Cu3Au-type VPt$_3$, (111) facet, 6.7 Å slab by DFT-PBE -> calculated band gap 0.00 eV
Ru$_3$Al in Immm by SevenNet-l3i5 (machine-learned potential) (remark: doubtful: it relaxed to a cell whose proportions differ from the given one's by over 8%; without LO-TO splitting) -> highest-frequency Γ mode without LO–TO splitting 296 cm⁻¹
SiC in P3m1, P$_\text{C}$ center (site 2 of 5), sublattice concentration 1/20 by DFT-PBE -> calculated largest spacing between adjacent energy levels near the Fermi level 0.827 eV, calculated energy of the lowest unoccupied state relative to the highest occupied state 0.000 eV; vs expt.: undoped SiC (8H, P63mc): band gap = 2.86 eV (indirect, exciton gap)
Te, (100) film, about 11 Å thick by WC -> calculated band gap 0.00 eV
Ni2AgSn in Fm-3m, (110) surface, 8.6 Å film by optB88-vdW -> workfunction 4.62 eV
In$_3$Al$_5$P$_8$ in Cm, neutral In$_\text{P}$ center (site 6 of 8), 32 atoms/cell by DFT-PBEsol -> mean outward NN displacement Δr around the defect 0.200 Å, maximum displacement of a host atom from its unrelaxed position 0.315 Å
YInSc$_2$AlGaN$_6$ in C2 by DFT-PBE -> a-axis length 5.592 Å, unit cell dimension b 9.556 Å, c lattice constant 5.597 Å, calculated density 5.643 g/cm^3, mean nearest-neighbour (NN) spacing 2.163 Å, mean interatomic distance between aluminum and its 6 nearest neighbouring atoms 2.158 Å
SrCu$_2$O$_3$ in Pmmn, (100) facet, 4.0 Å slab by DFT-PBEsol (remark: doubtful: it includes the strain energy of another functional's geometry) -> γ$_{surf}$ 1.14 J/m²
Hf$_3$ZrN$_4$ in Pm$\bar{3}$m by PET-OMat-S (machine-learned potential) -> formation energy per atom -1.81 eV per atom
cubic Mn$_3$Ga in Fm$\bar{3}$m by DFT-PBEsol (remark: not the ground state) -> formation energy per atom 0.00 eV per atom
NbWMoC$_3$ in Amm2, (010) facet, 4.4 Å slab by DFT-PBE -> mean nearest-neighbour (NN) spacing 2.092 Å, geometric slab thickness excluding atomic radii 2.859 Å, shortest interatomic distance 2.014 Å
Ca4Te3Se in Pm-3m by DFT-PBEsol -> formation energy per atom -1.72 eV per atom
CSi$_7$ in Amm2, neutral Va$_\text{Si}$ center (site 3 of 5), 32 atoms/cell by DFT-PBEsol -> DOS within ~0.4 eV of E$_F$ 0.237 states/eV per atom
FeCoNi in I4mm by MEAM (force field) (remark: without LO-TO splitting) -> highest-frequency Γ mode without LO–TO splitting 279 cm⁻¹
In$_3$Al$_3$As$_2$Sb$_4$ in P3m1, neutral As$_\text{Sb}$ center (site 2 of 4), 48-atom cell, μ$_i$ = μ$_i$(pure element) by PET-OMat-S+D3(BJ) (machine-learned potential) -> ΔE$_f$ -0.40 eV
Si$_7$Ge in P$\bar{4}$3m by PET-MAD-S 1.6 (machine-learned potential) -> transverse sound velocity v$_t$ of the polycrystalline aggregate 4.451 km s⁻¹, elastic Debye temperature θ$_D$ 537.1 K